ωB97X predicts that LiHfRhPb in #216 has a calculated band gap of 5.43 eV.
HISS gives Ta5CN4 in #187 a density of states within about 0.4 eV of the Fermi level of 0.214 states/eV per atom.
PET-OMat-S (machine-learned potential) gives a neutral scandium-on-tin antisite (Sc_Sn) (5-fold site) in Ba2ScPd4Sn3 in #115 (30 atoms per supercell, pure elements as reference) a formation energy of 0.49 eV.
GGA-PBEsol gives a neutral scandium-on-aluminum antisite (Sc_Al) in Sc6Al2CN in #225 (40 atoms per supercell, pure elements as reference) a formation energy of 3.28 eV.
GGA-PBEsol predicts that BaPt2As in Fddd has a volume of 27.2 Å³ per atom.
r²SCAN gives a (010)-oriented surface of Pt2B in #70 (t_film = 8.6 Å) a surface energy of 1.55 J/m².
r²SCAN gives Ti2V2N in #123 a volume of 13.2 Å³ per atom.
DFT-LDA gives a neutral Al vacancy (next to 2 As and 2 Sb) in Ga5Al3As2Sb6 in Pm (32-atom cell, from the pure elements) (remark: doubtful: it includes the strain energy of another functional's geometry) a formation energy of 2.85 eV.
vdW-DF2 predicts that MgIrRhAl in #216 has an elastic constant C44 of 77.47 GPa, a Poisson's ratio (Hill average) of 0.275, a longitudinal speed of sound in a polycrystal of 5.145 km/s, a transverse speed of sound in a polycrystal of 2.868 km/s and an elastic Debye temperature of 385.2 K.
SOGGA predicts that a lead dopant on a silver site (Pb_Ag) in Sr3CaAg4 in #123 (1/16 substitution) (remark: doubtful: it includes the strain energy of another functional's geometry) has a substitution energy of -0.84 eV.
GGA-PBEsol predicts that a (101)-oriented surface of Zr4CoPd in #124 (t_film = 8.3 Å) has a surface energy of 1.93 J/m².
DFT-LDA predicts that a neutral vacant oxygen site (Va_O) (next to 2 Fe and 1 Sc) in ScBiFe2O6 in #38 (30 atoms per supercell, pure elements as reference) (remark: not the ground state; doubtful: it includes the strain energy of another functional's geometry) has a formation energy of 4.53 eV.
r²SCAN gives a bismuth dopant on a scandium site (Bi_Sc) (next to 3 Sb, 2 Sc and 3 Te) in Sc10Sb3Te3 in #189 (1/20 substitution) a substitution energy of 2.07 eV.
DFT-LDA gives a (11-20)-oriented surface of hexagonal PdTe (t_film = 8.3 Å) a work function of 5.04 eV.
HSEsol gives Na3AgAu2C6 in #12 a longitudinal speed of sound in a polycrystal of 4.003 km/s, a transverse speed of sound in a polycrystal of 2.191 km/s and an elastic Debye temperature of 277.3 K.
r²SCAN+D3(BJ) gives Ag2N2C2SO in #6 (remark: doubtful: the cell and its end members may not have kept one structure) an energy of mixing from AgNCO and AgNCS in the P21/m structure of 33.05 meV/atom.
DFT-LDA predicts that D03 Fe3Ga (remark: doubtful: the average over energy may be far from the value at the Fermi level itself, and can even change the other way) has a density of states within about 0.4 eV of the Fermi level of 0.928 states/eV per atom and a spin polarisation near the Fermi level of -38.14 %.
optPBE-vdW predicts that Rb2PdH2 in I4/mmm (remark: doubtful: it includes the strain energy of another functional's geometry) has a formation energy of -0.30 eV per atom.
r²SCAN predicts that the (110) surface of Ti4Nb3 in I4/mmm (11.5 Å film) has a surface energy of 2.01 J/m².
BLYP gives Mg5La4Y in #123 a density of states within about 0.2 eV of the Fermi level of 1.079 states/eV per atom.
BEEF-vdW gives a neutral niobium-on-rhodium antisite (Nb_Rh) (site 4 of 4) in ScNb2Rh9 in #123 (48-atom supercell) a density of states within about 0.4 eV of the Fermi level of 0.780 states/eV per atom.
r²SCAN gives Mg2ZnHgTe4 in #6 a transverse speed of sound in a polycrystal of 1.734 km/s and an elastic Debye temperature of 180.8 K.
r²SCAN gives Y2IrAuC in #123 a lattice constant a of 5.008 Å and a lattice constant c of 3.836 Å.
DFT-LDA predicts that BaIrIn4 in #51 (remark: doubtful: it includes the strain energy of another functional's geometry) has a formation energy of -0.40 eV per atom.